DFT results

Ge(111), with one H on each top Ge atom, after adsorbing 3.2 H per nm² (1.25 nm² cell) was studied in rev-vdW-DF2//r²SCAN+rVV10 (remark: a rebuilt layer, which a real surface needn't reach; r2SCAN+rVV10 missed its lab check on level shifts), where its shift of the vacuum level from the unmodified surface, relative to the potential deep in the slab equals -0.03 eV.